DFT results

r2SCAN meta-GGA predicts that Cu2Pd2Pt2FeCr in C222 (remark: not the ground state) has a mean Cr–neighbor distance (12 nearest neighbors) of 2.698 Å.